MACE-MPA-0 (machine-learned potential) run on Ga₂InP₃ (P3m1), neutral P monovacancy (VP) (next to 1 Ga and 3 In), 24-atom supercell, referenced to the pure elements finished: energy of formation = 1.48 eV
DFT (LDA) run on Sn₂TiSSe₅ (Cm), freestanding sheet, thickness of 2 layers finished: DOS near EF (about ±0.2 eV) = 0.263 states/eV per atom
SevenNet-0 (machine-learned potential) run on ordered AlP₀.₂As₀.₈ (I-4) finished: C44 = 45.54 GPa, Poisson's ratio (Voigt–Reuss–Hill average) = 0.291, estimated Vickers hardness (empirical correlation) = 5.529 GPa, longitudinal sound velocity vl (polycrystalline) = 6.070 km/s, polycrystalline transverse sound velocity = 3.296 km/s, elastic-constant Debye temperature TD = 385.3 K
rev-vdW-DF2 run on Ge₂As₂Te₅ (P-3m1), Bi dopant on a Te site (BiTe) (next to 6 Ge), on 1 of 20 sublattice sites (remark: doubtful) finished: c = 16.62 Å, change in average atomic volume = -0.813 %